Q: What does PBEsol+D3(BJ) give for Br13Cu3Li12Se2 [Cm] (long dopant–dopant distance) (remark: doubtful: the moment doesn't fit the electron count, so bands are partly filled on this k-mesh)?
A: The total spin moment m_s of the cell is 0.821 μB and the largest local spin magnetic moment μ_spin is 0.381 μB.

Task: estimate the r2SCAN+D3(BJ)-ATM result for Cl substituting for S in Cs2PdS2 [Immm] (1 in 14).
Answer: total spin moment m_s of the cell 1 μB and largest local spin magnetic moment μ_spin 0.442 μB

Q: What does GAM give for a Hf-on-Ta substitution (Hf_{Ta}) in tantalum dioxyfluoride [Imma] (1/8 substitution) (remark: doubtful)?
A: The total spin moment m_s of the cell is 0.337 μB and the largest local spin magnetic moment μ_spin is 0.036 μB.

Q: What does HSEsol give for a neutral missing Hf atom (Va_{Hf}) (site 2 of 2) in Hf2Se8VZr [P2/m] (calculated in a cell of 24 atoms)?
A: The total spin moment m_s of the cell is 2.685 μB and the largest local spin magnetic moment μ_spin is 1.698 μB.

Task: estimate the r2SCAN+rVV10 result for an Ir-on-Fe substitution (Ir_{Fe}) in Fe3Ge [Pm-3m] (1/24 substitution) (remark: doubtful).
Answer: total spin moment m_s of the cell 61.21 μB

Q: What does r2SCAN give for a neutral F interstitial (F_{i}) in cadmium metastannate [R3c] (calculated in a cell of 40 atoms)?
A: The total spin moment m_s of the cell is 1 μB and the largest local spin magnetic moment μ_spin is 0.325 μB.

Q: What does r2SCAN+rVV10 give for a Sc-on-Ca substitution (Sc_{Ca}) (8-fold site) in Ca4NiO6 [R-3c] (6.25% Sc substitution)?
A: The total spin moment m_s of the cell is 1 μB and the largest local spin magnetic moment μ_spin is 0.489 μB.

Task: estimate the r2SCAN result for a vanadium-on-Si substitution (next to 1 C) in CGe4Si5 [I-4] (1/15 substitution).
Answer: total spin moment m_s of the cell 1 μB and largest local spin magnetic moment μ_spin 1.096 μB

Q: What does HSE06 give for a neutral Fe-on-Cu antisite in FePt6Cu [Fm-3m] (32-atom cell) (remark: not the ground state; doubtful)?
A: The total spin moment m_s of the cell is 27.68 μB.

Task: estimate the r2SCAN result for Pb substituting for Ga (site 1 of 2) in InGaAlP3 [Pm] (1 in 4) (remark: doubtful).
Answer: total spin moment m_s of the cell 0.259 μB and largest local spin magnetic moment μ_spin 0.037 μB

Q: What does HSE06 give for a neutral missing Sr atom (v_{Sr}) in HfO6PtSr2 [C2/m] (calculated in a cell of 30 atoms) (remark: doubtful)?
A: The total spin moment m_s of the cell is 2 μB.

Q: What does HSE06 give for a neutral missing Zr atom (v_{Zr}) in CrN4Ti2Zr [I4/mmm] (calculated in a cell of 32 atoms) (remark: doubtful)?
A: The total spin moment m_s of the cell is 10.37 μB.

Q: What does HSEsol give for a neutral missing Ba atom (v_{Ba}) (12-fold site) in Ba3O7Rh2 [I4/mmm] (calculated in a cell of 24 atoms)?
A: The total spin moment m_s of the cell is 6.075 μB and the largest local spin magnetic moment μ_spin is 0.755 μB.

Q: What does rVV10 give for a neutral missing S atom (v_{S}) (next to 1 Mn and 2 Sn) in Mn2S6Sn [C2/m] (calculated in a cell of 27 atoms)?
A: The total spin moment m_s of the cell is 16 μB and the largest local spin magnetic moment μ_spin is 2.740 μB.

Q: What does PBEsol give for a neutral N interstitial (N_{i}) in cubic ceria (calculated in a cell of 24 atoms)?
A: The total spin moment m_s of the cell is 0.998 μB and the largest local spin magnetic moment μ_spin is 0.169 μB.

Q: What does B1WC give for a neutral P interstitial (P_{i}) in As3In8PSb4 [R3m] (calculated in a cell of 48 atoms)?
A: The total spin moment m_s of the cell is 1 μB and the largest local spin magnetic moment μ_spin is 0.299 μB.

Task: estimate the r2SCAN result for a Fe-on-Nb substitution (Fe_{Nb}) in cation-ordered rock salt lithium orthoniobate (1/4 substitution).
Answer: total spin moment m_s of the cell 3 μB and largest local spin magnetic moment μ_spin 2.334 μB

Q: What does PBEsol give for a neutral Cs vacancy (site 1 of 2) in CsNiF3 [R3m] (30-atom cell) (remark: doubtful: the moment doesn't fit the electron count, so bands are partly filled on this k-mesh)?
A: The total spin moment m_s of the cell is 4.524 μB and the largest local spin magnetic moment μ_spin is 1.741 μB.

Task: estimate the optB88-vdW result for a Nb-on-Ge substitution (Nb_{Ge}) in thortveitite-type scandium pyrogermanate (1/6 substitution).
Answer: total spin moment m_s of the cell 1 μB and largest local spin magnetic moment μ_spin 0.541 μB

Task: estimate the PBEsol result for In substituting for Hg in Ag2HgSiS4 [I-42m] (1 in 4) (remark: doubtful).
Answer: total spin moment m_s of the cell 0.458 μB and largest local spin magnetic moment μ_spin 0.099 μB

Task: estimate the LDA result for a neutral missing Li atom (v_{Li}) in a sheet of Br3LiSn (calculated in a cell of 20 atoms) (remark: doubtful: the moment doesn't fit the electron count, so bands are partly filled on this k-mesh).
Answer: total spin moment m_s of the cell 0.542 μB and largest local spin magnetic moment μ_spin 0.091 μB

Task: estimate the HSE06 result for a Ni-on-Nb substitution (Ni_{Nb}) in rhombohedral potassium niobate [R3m] (25% Ni substitution) (remark: doubtful).
Answer: total spin moment m_s of the cell 0.500 μB and largest local spin magnetic moment μ_spin 0.049 μB

Task: estimate the r2SCAN result for S substituting for Br (3-fold site) in Li2CaBr4 [C2/m] (1 in 20).
Answer: total spin moment m_s of the cell 1 μB and largest local spin magnetic moment μ_spin 0.649 μB

Q: What does PBEsol give for a neutral missing F atom (v_{F}) in F6LiPdRb [P312] (calculated in a cell of 27 atoms)?
A: The total spin moment m_s of the cell is 1 μB and the largest local spin magnetic moment μ_spin is 0.527 μB.

Q: What does r2SCAN give for Te substituting for Cu in chalcopyrite CuBSe2 [I-42d] (1 in 10)?
A: The total spin moment m_s of the cell is 1 μB and the largest local spin magnetic moment μ_spin is 0.300 μB.

Q: What does TM give for a Ge-on-Sb substitution (Ge_{Sb}) in Mn2Sb2Sr [P-3m1] (1/12 substitution) (remark: doubtful)?
A: The total spin moment m_s of the cell is 0.111 μB and the largest local spin magnetic moment μ_spin is 4.032 μB.

Q: What does PBEsol give for a neutral missing Cl atom (v_{Cl}) (next to 3 Cd) in a sheet of Cd2Cl6Mg (calculated in a cell of 27 atoms)?
A: The total spin moment m_s of the cell is 1 μB and the largest local spin magnetic moment μ_spin is 0.124 μB.

Q: What does r2SCAN give for a Pb-on-Al substitution (Pb_{Al}) in aluminum vanadate [F-43m] (1/8 substitution)?
A: The total spin moment m_s of the cell is 1 μB and the largest local spin magnetic moment μ_spin is 0.151 μB.

Task: estimate the HSE06 result for a P-on-N substitution (P_{N}) in Co3GaN [R-3m] (1/7 substitution) (remark: doubtful: the cells may be in different spin or electronic states, so their differences needn't come from the stated change).
Answer: total spin moment m_s of the cell 22.55 μB and largest local spin magnetic moment μ_spin 1.483 μB

Q: What does PBEsol+D3 give for a F-on-O substitution (F_{O}) (2-fold site) in rubidium iodate [Pmn21] (1/24 substitution)?
A: The total spin moment m_s of the cell is 1 μB and the largest local spin magnetic moment μ_spin is 0.420 μB.

Q: What does WC give for a Rh-on-W substitution (Rh_{W}) in Ba3O9W2 [R-3c] (1/4 substitution)?
A: The total spin moment m_s of the cell is 3 μB and the largest local spin magnetic moment μ_spin is 1.243 μB.

Q: What does r2SCAN give for W substituting for In in CuInTe2 [I-42d] (10% W)?
A: The total spin moment m_s of the cell is 1 μB and the largest local spin magnetic moment μ_spin is 0.717 μB.